Simulation summary

Q: What does GFN1-xTB (tight binding) give for GaB3N2P2 (Cm) (+2% biaxial strain in the (001) plane, other dimensions held)?
A: The near-Fermi-level density of states (DOS, window half-width ≈ 0.4 eV) is 0.120 states/eV per atom.

Q: What does SCAN give for WGeSi (Pmc2₁)?
A: The near-Fermi-level density of states (DOS, window half-width ≈ 0.4 eV) is 0.096 states/eV per atom.